{"formula": "tetragonal GaAgS2", "case": "Mg at the Ag position (Mg_Ag), substituted fraction x = 1/8", "xc": "MACE-MPA-0 (machine-learned potential)", "substitution energy E_sub [eV]": -1.96}
{"formula": "WCrO6", "sg": "P4/n", "case": "sheet, 2 layers", "xc": "DFT-HSE06", "remark": "doubtful", "conduction band minimum below the vacuum level [eV]": 8.61}
{"formula": "VTaC2", "sg": "P4/mmm", "xc": "PET-OMAD-S (machine-learned potential)", "ΔEf [eV/atom]": -0.56}
{"formula": "TiHf2CN2", "sg": "P3m1", "case": "P at the C position (P_C), substituted fraction x = 1/4", "xc": "DFT-PBEsol", "electronic DOS in a window of about ±0.4 eV centered on the Fermi energy [states/eV per atom]": 0.293}